Calculated properties

Within BEEF-vdW, on RPBE's structures, the (110) surface plane of ErNiCu (Imma, no. 74) is found to have a BEEF-vdW adsorption energy of OH of -2.17 eV, a Cl adsorption energy (BEEF-vdW) of -2.56 eV and a BEEF-vdW adsorption energy of Cl relative to that of OH of -0.39 eV.